DFT results

When the Hf_In defect in indium arsenide (InAs) (charge +1, no free-carrier scattering, 1e20 defects/cm³) is calculated with PBEsol (partly with r2SCAN force constants) + T-matrix and Boltzmann transport (remark: the same calculation in r2SCAN missed its lab check on dopants that give free carriers; the host's gap nearly or wholly closes in this functional), the average phonon-defect scattering rate at 0.5 THz due to the mass difference only is 0.027 ns⁻¹, the average phonon-defect scattering rate at 1 THz due to the mass difference only is 1.5 ns⁻¹, the average phonon-defect scattering rate at 1.5 THz due to the mass difference only is 12 ns⁻¹ and the average phonon-defect scattering rate at 2 THz due to the mass difference only is 7.3 ns⁻¹.

We ran r2SCAN + T-matrix and Boltzmann transport on the Fe_In defect in indium phosphide (InP) (neutral, 5 unpaired electrons, 1e20 defects/cm³) (remark: this method missed its lab check; leaves out scattering by the defect's spin or reorientation) and found that its average phonon-defect scattering rate at 0.5 THz due to the mass difference only is 0.013 ns⁻¹, its average phonon-defect scattering rate at 1 THz due to the mass difference only is 0.26 ns⁻¹, its average phonon-defect scattering rate at 1.5 THz due to the mass difference only is 2.0 ns⁻¹, its average phonon-defect scattering rate at 2 THz due to the mass difference only is 12 ns⁻¹ and its average phonon-defect scattering rate at 3 THz due to the mass difference only is 59 ns⁻¹.

When the Pt_Si defect in silicon (Si) (charge +1, 1 unpaired electron, no free-carrier scattering, 1e20 defects/cm³) is calculated with PBEsol (partly with r2SCAN force constants) + T-matrix and Boltzmann transport (remark: the same calculation in r2SCAN missed its lab check on dopants that give free carriers; leaves out scattering by the defect's spin or reorientation; rough, as its electronic state depends on the k-points), the average phonon-defect scattering rate at 1 THz due to the mass difference only is 1.7 ns⁻¹, the average phonon-defect scattering rate at 1.5 THz due to the mass difference only is 19 ns⁻¹, the average phonon-defect scattering rate at 2 THz due to the mass difference only is 350 ns⁻¹, the average phonon-defect scattering rate at 3 THz due to the mass difference only is 75 ns⁻¹, the average phonon-defect scattering rate at 4 THz due to the mass difference only is 50 ns⁻¹ and the average phonon-defect scattering rate at 6 THz due to the mass difference only is 60 ns⁻¹.

We ran r2SCAN + T-matrix and Boltzmann transport on the B_N defect in aluminum nitride (AlN) (charge +4, B relaxed off the site, like an interstitial beside a vacancy, no free-carrier scattering, 1e20 defects/cm³) (remark: this method missed its lab check on dopants that give free carriers) and found that its average phonon-defect scattering rate at 2 THz due to the mass difference only is 0.0015 ns⁻¹, its average phonon-defect scattering rate at 3 THz due to the mass difference only is 0.0076 ns⁻¹, its average phonon-defect scattering rate at 4 THz due to the mass difference only is 0.024 ns⁻¹, its average phonon-defect scattering rate at 6 THz due to the mass difference only is 0.13 ns⁻¹, its average phonon-defect scattering rate at 8 THz due to the mass difference only is 0.63 ns⁻¹ and its average phonon-defect scattering rate at 12 THz due to the mass difference only is 0.42 ns⁻¹.